| crystal | case | theory | remark | segregation energy from the same sort of site in bulk RuAl (negative if bound) (most stable site) [eV] |
|---|---|---|---|---|
| interstitial fluorine impurity at the [1-10]-axis Σ9 (221) symmetric tilt boundary in RuAl (CsCl prototype) | with 1.25 solute atoms per square nanometre | GGA-PBEsol | not checked against measurements | -2.63 |